## self-trapped holes (a peroxide at charge +2) in amorphous In-Ga oxide (In:Ga = 1:5), E_F at the bottom of the conduction band, pristine film as reference
r2SCAN results
remark: a learned potential made the glass; not checked against measurements, and a related check on crystals missed
SD over sites of ΔH_f at E_F = E_V, q = +2: 0.32 eV